Calculated properties

Q: What does LDA give for rhombohedral Pd₃Ni₅ [R3̄m, rhombohedral]?
A: The density of states within about 0.4 eV of the Fermi level is 1.598 states/eV per atom, the spin polarisation near the Fermi level is -54.04 % and the largest spin moment on one atom is 0.739 μB.

Task: estimate the HSE06 result for monoclinic Rb₂CaZn₂Se₂S₂ [Cm, monoclinic].
Answer: volume 27.1 Å³/atom

Task: estimate the r2SCAN result for the neutral F vacancy (V_F) (site 1 of 4) in monoclinic TlInTiF₆ [Cm, monoclinic] (36-atom cell).
Answer: net spin moment of the cell 1 μB and largest spin moment on one atom 0.535 μB

Q: What does TM give for a sheet of BiSbTe3 [Pmn21] (2 layers)?
A: The calculated smallest direct gap is 0.943 eV.

Q: What does HSE06 give for Sb substituting for Sn in TaSnSe2 [P-6m2] (1 in 9) (remark: doubtful)?
A: The substitution energy is 0.21 eV.

Task: estimate the PBEsol result for the (100) surface of In4S3Se3 [C2] (9.8 Å film).
Answer: surface energy 0.35 J/m2

Task: estimate the r2SCAN+SOC result for hexagonal YNb₂B₆(101̄0) surface [P6/mmm, hexagonal] (18.8 Å film) (remark: doubtful: it includes the strain energy of another functional's geometry).
Answer: surface energy 3.68 J/m2

Q: What does r2SCAN+rVV10 give for the neutral Mn vacancy (V_Mn) in tetragonal MnPd₆In [P4/mmm, tetragonal] (32-atom cell, from the pure elements)?
A: The formation energy is 3.14 eV.

Task: estimate the r2SCAN result for the neutral W vacancy (V_W) in orthorhombic Ta₅W [Cmmm, orthorhombic] (24-atom cell).
Answer: density of states within about 0.4 eV of the Fermi level 1.089 states/eV per atom

Q: What does LDA give for In substituting for Al in Y4AlS3 [Cmmm] (1 in 4) (remark: doubtful: it includes the strain energy of another functional's geometry)?
A: The substitution energy is -0.13 eV.

Q: What does r2SCAN+D3(BJ) give for monoclinic Zr₄Se₂Te₃S₃ [Cm, monoclinic]?
A: The formation energy is -1.48 eV/atom.

Task: estimate the r2SCAN+rVV10 result for As on the S site (As_S) (next to 5 Pb and 1 Sn) in monoclinic Pb₃Sn₂S₃Te₂ [Cm, monoclinic] (1 in 9) (remark: doubtful).
Answer: substitution energy 1.35 eV